Calculated properties

Crystal; System; Functional; Remark; Isotropic ¹⁹⁹Hg hyperfine coupling a [MHz]; Axial ¹⁹⁹Hg hyperfine coupling b (A∥ = a + 2b) [MHz]
diamond (carbon); substitutional mercury, charge -1, spin 1/2, about C3v symmetry, nucleus: Hg with 4 C at 1.92 to 1.96 Å, part of the defect, 1.96 Å from the atom with the most spin; r2SCAN on HSE06 geometries; the isotropic part lacks core polarization; -751; 333